Computed values

At the LDA on r²SCAN+rVV10 geometries level, a free-standing (-111) film of 6 cation layers cut from monoclinic (P21/c) ZrO2 (with 2 H2O taken up on each face, doped with 2 Gd for Zr and 1 O vacancy per 44 Å² cell, dopants in the middle layers) (remark: not checked against measurements; sensitive to the arrangement of H) shows an absolute difference in vacuum-level step between the doped and undoped films of 0.43 eV.